* Mg5Se4S in Immm, Fe on Mg's site, site 4i at 0 0 0.2: hybrid DFT (HSE06) charge-state transition level (+/0) referenced to the VBM 0.36 eV, donor ionization energy (+/0) 2.33 eV
* (210)-oriented orthorhombic CoVP surface in Pnma, outermost layer P, subsurface V: DFT (r2SCAN) isotropic part of the surface stress tensor (positive for tension) 1.9 N/m
* orthorhombic BiAgSCl2 in Cmcm, V_Cl: DD-RSH-CAM (remark: further charges may be stable) charge-state transition level (+/-) referenced to the VBM 2.26 eV, charge-state transition level (+/-) under the CBM 0.26 eV
* (0001)-oriented rhombohedral ZnAg2MgY4 surface in R-3m, outermost layer a half-occupied layer of Mg, subsurface Y: DFT (r2SCAN) isotropic part of the surface stress tensor (positive for tension) 1.6 N/m
* (112)-oriented orthorhombic Pd4Eu3As4 surface in Pmmm, outermost layer As, subsurface As and EuPd: DFT (r2SCAN) Δz of surface As (positive away from the slab center) -0.15 angstrom
* 4H-silicon carbide, V_Si: hybrid DFT (HSE06) (remark: v_Si can rearrange into a lower defect) magnetic moment (q = -1) 3 μB, magnetic moment (q = -2) 2 μB, magnetic moment (q = -3) 1 μB
* triclinic Ge8Se7S in P-1, As_Ge, 2i site at (0.35, 0.46, 0.12), under the growth conditions most favorable for the defect: r2SCAN+rVV10 with HSE06 band edges defect formation energy at the valence band maximum (q = +1) 0.30 eV, defect formation energy at the valence band maximum (q = 0) 1.36 eV, defect formation energy at the valence band maximum (q = -1) 2.05 eV
* sapphire (aluminum oxide), (H_i–H_i) defect complex: DFT (r2SCAN) (remark: a lower state of H_i–H_i(+3) may be missing) charge-state transition level (3+/2+) referenced to the VBM -0.43 eV
* rock salt barium telluride in Fm-3m: r2SCAN+rVV10 energy above the convex hull 0.0 meV per atom, cohesive energy (E_coh) 4.48 eV per atom, density 5.10 g/cm3, ΔH_f (incl. SOC) -2.107 eV per atom; vs observed: cohesive energy = 707 kJ/mol, or 3.66 eV per atom (heats of formation), density = 5.13 g/cm³ (298 K), formation enthalpy = -269.6 kJ/mol
* (310)-oriented tetragonal Ti5Te4 surface in I4/m, outermost layer Te, subsurface Ti, Te and Ti: DFT (r2SCAN) work function 4.03 eV
* (111)-oriented cubic Hf4N surface in Pm-3m, outermost layer 4 Hf, subsurface N: DFT (r2SCAN) work function 4.51 eV
* (10-10)-oriented hexagonal BiTi surface in P63/mmc, outermost layer Bi, subsurface 2 Ti: DFT (r2SCAN) Δz of surface Bi (positive away from the slab center) 0.11 angstrom